DFT results

| formula | case | method | remark | result |
|---|---|---|---|---|
| clean GaAs(110) | surface Ga atom (bonded to 3 As, and to N of the adsorbate; 0.2 Å below the adsorbate-free surface's top heavy atom) beside intact adsorbed Ta(NMe2)5, coverage 0.74 per nm² | r2SCAN ΔSCF on r2SCAN+rVV10 geometries | its lab check passed, but had no case like this | core-level Ga 2p3/2 binding-energy shift (relative to the substrate's own line) -0.17 eV; initial-state part of the Ga 2p3/2 shift (relative to the substrate's own line) -0.45 eV; final-state (screening) part of the Ga 2p3/2 shift (relative to the substrate's own line) 0.28 eV |
| am-InGaZnO4 with a surface OH concentration of 6.9 per nm² | surface Ga atom (bonded to 3 O, and to N of the adsorbate; 1.4 Å below the adsorbate-free surface's top heavy atom) beside the adsorbed product of the step O-H* + O-Hf(NEtMe)3* → (O)2Hf(NEtMe)2* + HNEtMe (earlier: Hf(NEtMe)4 binds at O-H and loses NEtMe as HNEtMe), coverage 0.86 per nm² | r2SCAN ΔSCF on r2SCAN+rVV10 geometries | its lab check passed, but had no case like this; one small patch, and a learned potential made the glass; the surface is metastable, as it has a lower form; the product may have lower forms | core-level Ga 2p3/2 binding-energy shift (relative to the substrate's own line) 0.97 eV; initial-state part of the Ga 2p3/2 shift (relative to the substrate's own line) 1.06 eV; final-state (screening) part of the Ga 2p3/2 shift (relative to the substrate's own line) -0.09 eV |
| clean GaN(10-10) | surface Ga atom (bonded to H and 3 N; 0.1 Å above the adsorbate-free surface's top heavy atom; one of 2 alike) beside reacted trisilylamine (split into H7NSi3 (on N) and 2 × H (on Ga)), coverage 1.01 per nm² | PBEsol ΔSCF on r2SCAN+rVV10 geometries | its lab check passed, but had no case like this; other products may be lower | core-level Ga 2p3/2 binding-energy shift (relative to the substrate's own line) 0.34 eV |
| hydroxylated (010) face of beta-Ga2O3 bearing 5.8 terminal and 5.8 bridging OH groups per square nanometer | surface Ga atom (bonded to 5 O, and to O of the adsorbate; 1.7 Å below the adsorbate-free surface's top heavy atom) beside reacted HCOOH (split into CHO2 (on Ga) and H (on O)), coverage 0.73 per nm² | PBEsol ΔSCF on r2SCAN+rVV10 geometries | its lab check passed, but had no case like this; other products may be lower | core-level Ga 2p3/2 binding-energy shift (relative to the substrate's own line) 0.00 eV |
| clean In0.5Ga0.5As(110) | surface Ga atom (bonded to 3 As, and to O of the adsorbate; 0.6 Å below the adsorbate-free surface's top heavy atom) beside intact adsorbed RuO4, coverage 0.69 per nm² | PBEsol ΔSCF on r2SCAN+rVV10 geometries | its lab check passed, but had no case like this; the alloy is an ordered stand-in; a bond of the surface opens | core-level Ga 2p3/2 binding-energy shift (relative to the substrate's own line) -0.12 eV |